First-principles data

With r2SCAN meta-GGA, we obtain for hexagonal Ge4NaNi6 (P-6m2, hexagonal) an atomic hydrogen adsorption energy minus CO adsorption energy from the r²SCAN meta-GGA of 1.45 eV.
Calculations on Zr6Ni7Al16 (Fm-3m) with r2SCAN meta-GGA yield an atomic hydrogen adsorption energy minus CO adsorption energy from the r²SCAN meta-GGA of 1.77 eV.
With r2SCAN meta-GGA, we obtain for cubic As3Ti4 (I-43d, cubic) an atomic hydrogen adsorption energy minus CO adsorption energy from the r²SCAN meta-GGA of 1.60 eV.